C14H13BrClN3O3 (P-1) by r2SCAN+rVV10 shifted to the HSE06 gap -> direct absorption onset at α = 1 μm⁻¹ 3.13 eV, calculated excess of the optical onset over the energy gap 0.09 eV, direct absorption onset at α = 10 μm⁻¹ 3.38 eV, direct absorption coefficient at 589 nm 0.00 per μm, η_max of an ideal 0.5 μm thick solar cell (direct transitions only) 3.3 %
monoclinic LaKRb2Cl6 (P21/c, no. 14) by r2SCAN+rVV10 shifted to the HSE06 gap -> direct absorption onset at α = 1 μm⁻¹ 6.94 eV, calculated excess of the optical onset over the energy gap 0.07 eV, direct absorption onset at α = 10 μm⁻¹ 7.00 eV, direct absorption coefficient at 589 nm 0.00 per μm, η_max of an ideal 0.5 μm thick solar cell (direct transitions only) 0.0 %
monoclinic Mo6ZrRb8O24 (C2/m, no. 12) by r2SCAN shifted to the HSE06 gap -> direct absorption onset at α = 1 μm⁻¹ 5.48 eV, calculated excess of the optical onset over the energy gap 0.01 eV, direct absorption onset at α = 10 μm⁻¹ 5.79 eV, direct absorption coefficient at 589 nm 0.00 per μm, η_max of an ideal 0.5 μm thick solar cell (direct transitions only) 0.0 %
rhombohedral ThNF (R-3m, no. 166) by r2SCAN shifted to the HSE06 gap -> direct absorption onset at α = 1 μm⁻¹ 4.10 eV, calculated excess of the optical onset over the energy gap 0.82 eV, direct absorption onset at α = 10 μm⁻¹ 4.79 eV, direct absorption coefficient at 589 nm 0.00 per μm, η_max of an ideal 0.5 μm thick solar cell (direct transitions only) 0.9 %
triclinic Fr4PdP2O8 (P-1, no. 2) by r2SCAN shifted to the HSE06 gap -> direct absorption onset at α = 1 μm⁻¹ 4.72 eV, calculated excess of the optical onset over the energy gap 0.77 eV, direct absorption onset at α = 10 μm⁻¹ 5.52 eV, direct absorption coefficient at 589 nm 0.00 per μm, η_max of an ideal 0.5 μm thick solar cell (direct transitions only) 0.0 %
trigonal Al2AgRbCl8 (P-3, no. 147) by r2SCAN+rVV10 shifted to the HSE06 gap -> direct absorption onset at α = 1 μm⁻¹ 6.83 eV, calculated excess of the optical onset over the energy gap 1.49 eV, direct absorption onset at α = 10 μm⁻¹ 7.11 eV, direct absorption coefficient at 589 nm 0.00 per μm, η_max of an ideal 0.5 μm thick solar cell (direct transitions only) 0.0 %
orthorhombic Ac2LuSbO7 (Imma, no. 74) by r2SCAN shifted to the HSE06 gap -> direct absorption onset at α = 1 μm⁻¹ 4.29 eV, calculated excess of the optical onset over the energy gap 0.28 eV, direct absorption onset at α = 10 μm⁻¹ 5.69 eV, direct absorption coefficient at 589 nm 0.00 per μm, η_max of an ideal 0.5 μm thick solar cell (direct transitions only) 0.0 %
monoclinic TiNiBi2O6 (P21/c, no. 14) by r2SCAN+U shifted to the HSE06 gap -> direct absorption onset at α = 1 μm⁻¹ 3.55 eV, calculated excess of the optical onset over the energy gap 0.21 eV, direct absorption onset at α = 10 μm⁻¹ 3.83 eV, direct absorption coefficient at 589 nm 0.00 per μm, η_max of an ideal 0.5 μm thick solar cell (direct transitions only) 1.1 %
triclinic C2H14Mn2N2O10P2 (P1, no. 1) by r2SCAN+U+rVV10 shifted to the HSE06 gap -> direct absorption onset at α = 1 μm⁻¹ 6.14 eV, calculated excess of the optical onset over the energy gap 0.94 eV, direct absorption onset at α = 10 μm⁻¹ 7.76 eV, direct absorption coefficient at 589 nm 0.00 per μm, η_max of an ideal 0.5 μm thick solar cell (direct transitions only) 0.0 %
tetragonal PuLi3O4 (I4/mmm, no. 139) by r2SCAN shifted to the HSE06 gap -> direct absorption onset at α = 1 μm⁻¹ 3.34 eV, calculated excess of the optical onset over the energy gap 0.55 eV, direct absorption onset at α = 10 μm⁻¹ 3.55 eV, direct absorption coefficient at 589 nm 0.00 per μm, η_max of an ideal 0.5 μm thick solar cell (direct transitions only) 1.5 %
trigonal TlNaTeCl6 (P-31c, no. 163) by r2SCAN+rVV10 shifted to the HSE06 gap -> direct absorption onset at α = 1 μm⁻¹ 3.10 eV, calculated excess of the optical onset over the energy gap 0.02 eV, direct absorption onset at α = 10 μm⁻¹ 3.46 eV, direct absorption coefficient at 589 nm 0.00 per μm, η_max of an ideal 0.5 μm thick solar cell (direct transitions only) 3.4 %
triclinic C18H12N6 (P-1, no. 2) by r2SCAN+rVV10 shifted to the HSE06 gap -> direct absorption onset at α = 1 μm⁻¹ 4.01 eV, calculated excess of the optical onset over the energy gap 0.16 eV, direct absorption onset at α = 10 μm⁻¹ 4.33 eV, direct absorption coefficient at 589 nm 0.00 per μm, η_max of an ideal 0.5 μm thick solar cell (direct transitions only) 0.0 %
rhombohedral AcMoB2O6 (R-3, no. 148) by r2SCAN+U shifted to the HSE06 gap -> direct absorption onset at α = 1 μm⁻¹ 4.45 eV, calculated excess of the optical onset over the energy gap 0.71 eV, direct absorption onset at α = 10 μm⁻¹ 6.17 eV, direct absorption coefficient at 589 nm 0.00 per μm, η_max of an ideal 0.5 μm thick solar cell (direct transitions only) 0.0 %
monoclinic CaGeP2O8 (C2/c, no. 15) by r2SCAN shifted to the HSE06 gap -> direct absorption onset at α = 1 μm⁻¹ 6.92 eV, calculated excess of the optical onset over the energy gap 0.49 eV, direct absorption onset at α = 10 μm⁻¹ 7.66 eV, direct absorption coefficient at 589 nm 0.00 per μm, η_max of an ideal 0.5 μm thick solar cell (direct transitions only) 0.0 %
orthorhombic B2O3 (P212121, no. 19) by r2SCAN shifted to the HSE06 gap -> direct absorption onset at α = 1 μm⁻¹ 10.26 eV, calculated excess of the optical onset over the energy gap 0.16 eV, direct absorption onset at α = 10 μm⁻¹ 10.80 eV, direct absorption coefficient at 589 nm 0.00 per μm, η_max of an ideal 0.5 μm thick solar cell (direct transitions only) 0.0 %
rhombohedral NpInMg2O6 (R3, no. 146) by r2SCAN shifted to the HSE06 gap -> direct absorption onset at α = 1 μm⁻¹ 3.11 eV, calculated excess of the optical onset over the energy gap 0.00 eV, direct absorption onset at α = 10 μm⁻¹ 5.36 eV, direct absorption coefficient at 589 nm 0.00 per μm, η_max of an ideal 0.5 μm thick solar cell (direct transitions only) 2.7 %